First-principles data

Ra2MgF6 in I4/mmm, (100) surface, 8.2 Å film by SOGGA (remark: doubtful: it includes the strain energy of another functional's geometry) => surface formation energy 0.47 J/m2